First-principles data

Compound & Symmetry & System & Functional & Result \\
\hline
AlB2-type niobium diboride & P6/mmm & - & r²SCAN & density of states within about 0.2 eV of the Fermi level 0.331 states/eV per atom; mean Fermi velocity 8.470 10⁵ m/s \\
NbWMoNi & F$\bar{4}$3m & - & r²SCAN & density of states within about 0.2 eV of the Fermi level 1.134 states/eV per atom; mean Fermi velocity 2.788 10⁵ m/s; shear modulus (Hill average) 58.10 GPa; Young's modulus (Hill average) 161.3 GPa; elastic constant C11 276.6 GPa; elastic constant C12 223.3 GPa \\
SrCu$_2$Si$_2$ & I4/mmm & - & LDA & density of states within about 0.2 eV of the Fermi level 0.316 states/eV per atom \\
PtGa & P213 & on the lattice of PtAl & r²SCAN & density of states within about 0.2 eV of the Fermi level 0.191 states/eV per atom \\